First-principles data

* O2 on a monolayer of Au on Nb(110) at +8% strain, bare: the mean of r²SCAN and BEEF-vdW (remark: a saddle wasn't confirmed) ΔE‡(O2 dissociation) 0.61 eV, O2 adsorption energy (dissociative) -3.35 eV, work function of the surface without the incoming O2 4.45 eV
* O2 interacting with the Ru(0001) slab carrying 3/4 ML of chemisorbed oxygen: r²SCAN (VASP) ΔE‡(O2 dissociation) 0.39 eV, O2 adsorption energy (dissociative) -3.27 eV, work function of the surface without the incoming O2 6.41 eV
* O2 on a monolayer of Ru on Pt(111), with oxygen at 1/4 ML: the mean of r²SCAN and BEEF-vdW ΔE‡(O2 dissociation) 0.00 eV, O2 adsorption energy (dissociative) -4.97 eV
* O2 interacting with the W(110) slab carrying 1/4 ML of chemisorbed oxygen: BEEF-vdW (Quantum ESPRESSO, free layers: 2, k points: 12, layers: 4) ΔE‡(O2 dissociation) 0.00 eV, O2 adsorption energy (dissociative) -7.69 eV, work function of the surface without the incoming O2 5.05 eV
* O2 on Os(0001) precovered with 3/4 ML O under -4% strain: BEEF-vdW (VASP) ΔE‡(O2 dissociation) 1.4 eV, O2 adsorption energy (dissociative) -0.998 eV, work function of the surface without the incoming O2 6.42 eV
* O2 on Zr(0001), with oxygen at 1/2 ML: the mean of r²SCAN and BEEF-vdW ΔE‡(O2 dissociation) 0.00 eV, O2 adsorption energy (dissociative) -10.9 eV, work function of the surface without the incoming O2 4.22 eV
* O2 interacting with the Nb(110) slab carrying 1/2 ML of chemisorbed oxygen: BEEF-vdW (VASP, free layers: 2, layers: 5) ΔE‡(O2 dissociation) 0.00 eV, O2 adsorption energy (dissociative) -7.80 eV, work function of the surface without the incoming O2 5.17 eV